{"compound": "SiCl4 adsorbed on Si-terminated Mo3Si(110) precovered with 7.4 Cl per nm²", "system": "cell cross-section 1.35 nm^2", "method": "rev-vdW-DF2", "longest Cl-Si bond length within the adsorbate [Å]": 2.04}
{"compound": "SiCl4 on Si-terminated NiSi2(111) with 7.8 preadsorbed CO per nm²", "system": "cell cross-section 1.15 nm^2", "method": "rev-vdW-DF2", "remark": "an adsorbed state may be short-lived; the layer has a lower arrangement that the search missed; the layer is metastable", "longest Cl-Si bond length within the adsorbate [Å]": 2.04}
{"compound": "SiH2Cl2* on Si-terminated CoSi2(111) at a preadsorbed Cp coverage of 4.0 nm⁻²", "system": "cell cross-section 1.49 nm^2", "method": "rev-vdW-DF2", "remark": "the layer has a lower arrangement that the search missed", "longest Cl-Si bond length within the adsorbate [Å]": 2.07, "Si-H bond length within the adsorbate [Å]": 1.48}